Q: What does r²SCAN give for Y2ZnSnO6 in No. 12 (at 5 GPa)?
A: The volume is 12.0 Å³/atom.

Q: What does r²SCAN give for ZrTi3Si3Ge in No. 6?
A: The volume is 15.8 Å³/atom.